Task: estimate the PBEsol result for the (100) surface of Ba2CrO3F in P4/nmm (film thickness 7.9 Å).
Answer: VBM depth below vacuum 1.71 eV

Task: estimate the HSE06 result for a neutral sulfur vacancy (V_S) (site 2 of 4) in a sheet of Hf4ZrS8Te2 (calculated in a cell of 30 atoms).
Answer: VBM depth below vacuum 5.12 eV

Q: What does r2SCAN give for the (010) surface of CdZn3S3Se in Cm (film thickness 9.8 Å)?
A: The VBM depth below vacuum is 6.27 eV.

Q: What does EV93 give for a free-standing 2D crystal of GeRhTe3?
A: The VBM depth below vacuum is 4.53 eV.

Q: What does rVV10 give for a free-standing 2D crystal of W3Mo2S10 (tungsten molybdenum sulfide) in Cm (2 layers thick) (remark: doubtful)?
A: The VBM depth below vacuum is 5.48 eV.

Task: estimate the LDA+U result for a free-standing 2D crystal of VOBr2 in Immm (3 layers thick).
Answer: VBM depth below vacuum 6.65 eV

Task: estimate the PBEsol result for a sheet of In7GaSe8 (remark: doubtful).
Answer: VBM depth below vacuum 6.01 eV

Task: estimate the LAK result for the (010) surface of AlNbO4 (aluminum niobium oxide) in C2/c (film thickness 10.1 Å).
Answer: VBM depth below vacuum 7.31 eV

Q: What does r2SCAN give for the (11-20) surface of CaZnGe (calcium zinc germanide) in P6_3/mmc (film thickness 4.2 Å)?
A: The VBM depth below vacuum is 3.28 eV.

Task: estimate the sX-LDA result for a free-standing 2D crystal of Bi2Sb2STe5 in P2/m (2 layers thick).
Answer: VBM depth below vacuum 5.44 eV

Q: What does HSE06 give for a sulfur dopant on a selenium site (S_Se) in a sheet of SbSeCl (1/10 substitution)?
A: The VBM depth below vacuum is 6.44 eV.

Q: What does r2SCAN give for the (0001) surface of Sr3As2 (strontium arsenide) in P-3m1 (film thickness 6.7 Å)?
A: The VBM depth below vacuum is 2.85 eV.

Task: estimate the HSE06@PBE result for the (110) surface of Ba2MgSO6 in Fm-3m (5.5 Å film).
Answer: VBM depth below vacuum 5.92 eV

Task: estimate the HSE06 result for the (110) surface of OsRuP4 (osmium ruthenium phosphide) in P2/m (film thickness 5.0 Å).
Answer: VBM depth below vacuum 4.99 eV

Q: What does optB88-vdW give for the (001) surface of BaCrO4 in Cmcm (7.9 Å film)?
A: The VBM depth below vacuum is 6.86 eV.

Task: estimate the r2SCAN+D3(BJ)-ATM result for the (110) surface of Sr2ZnPAs in Cmc2_1 (film thickness 12.2 Å).
Answer: VBM depth below vacuum 2.71 eV

Q: What does HSE06 give for the (010) surface of Fr4RbBr5 in Immm (3.6 Å film)?
A: The VBM depth below vacuum is 6.21 eV.

Q: What does optB88-vdW give for the (11-20) surface of ScAlN2 in P3m1 (6.6 Å film)?
A: The VBM depth below vacuum is 4.57 eV.

Task: estimate the TM result for the (010) surface of TlHfS2F in P2_1/m (film thickness 12.7 Å).
Answer: VBM depth below vacuum 5.63 eV

Q: What does r2SCAN give for the (11-20) surface of SnHgS2 (tin mercury sulfide) in R-3m (film thickness 7.3 Å)?
A: The VBM depth below vacuum is 5.76 eV.

Task: estimate the TASK result for the (100) surface of CaBiO2I in I4mm (9.9 Å film).
Answer: VBM depth below vacuum 4.12 eV

Q: What does HISS give for the (100) surface of Rb2NaLaF6 in I4/m (6.3 Å film)?
A: The VBM depth below vacuum is 9.32 eV.

Q: What does optB88-vdW give for the (010) surface of CsSnFBr2 in P2_1/m (film thickness 8.7 Å) (remark: doubtful: the cells may differ in a second way, such as a distortion that only some of them made, so their differences needn't come from the stated change)?
A: The VBM depth below vacuum is 5.55 eV.

Task: estimate the LDA result for the (110) surface of Pb2SnS3 in Pmmn (11.7 Å film).
Answer: VBM depth below vacuum 4.66 eV

Task: estimate the optB88-vdW result for the (100) surface of Al2O3 (aluminum oxide) in Cmc2_1 (film thickness 19.4 Å).
Answer: VBM depth below vacuum 8.81 eV

Task: estimate the HSEsol result for the (010) surface of Ga2Ti2O7 (gallium titanium oxide) in P2_1/c (film thickness 14.7 Å).
Answer: VBM depth below vacuum 8.45 eV

Q: What does PBEsol give for the (110) surface of Ga2PSb in I-42d (8.2 Å film)?
A: The VBM depth below vacuum is 4.92 eV.

Task: estimate the r2SCAN result for the (100) surface of CaZrV2O8 (calcium zirconium vanadium oxide) in I-4m2 (film thickness 7.0 Å).
Answer: VBM depth below vacuum 7.77 eV

Q: What does HSE06 give for a sheet of GeS (remark: doubtful)?
A: The VBM depth below vacuum is 7.06 eV.

Q: What does r2SCAN give for the (100) surface of Sr2TiO3F2 in P4/nmm (film thickness 5.6 Å)?
A: The VBM depth below vacuum is 5.65 eV.

Q: What does rev-vdW-DF2 give for the (010) surface of RbSnCl3 (rubidium tin chloride) in Amm2 (film thickness 7.6 Å) (remark: doubtful: the cells may differ in a second way, such as a distortion that only some of them made, so their differences needn't come from the stated change)?
A: The VBM depth below vacuum is 5.82 eV.

Q: What does HSE06 give for the (11-20) surface of RbK3Na2As2 in P3m1 (8.0 Å film)?
A: The VBM depth below vacuum is 2.61 eV.